Computed values

Within r2SCAN+rVV10, H2 adsorbed on β-Si3N4(0001) with 6.0 OH and 6.0 NH per nm², carrying the product of Ru(chd)(CO)3 → Ru(chd)(CO)2* + CO (1.50 nm² surface unit cell) (remark: the reference surface relaxed to a lower form; the slab has a lower form) is found to have a shortest distance from the molecule's H to the surface's H of 2.35 Å and a net Bader charge of the adsorbed molecule of 0.01 e.
Within r2SCAN+rVV10, H2 adsorbed on Cp2MoH2-exposed amorphous Ta2O5 (4.7 OH·nm⁻²) carrying O-MoH(C5H5)2* from reaction with O-H*, with H2 released (1.27 nm² surface unit cell) (remark: one patch of a glass that a learned potential made; the precursor's own reaction is doubtful; the slab has a lower form) is found to have a shortest distance from the molecule's H to the surface's H of 2.24 Å and a net Bader charge of the adsorbed molecule of 0.00 e.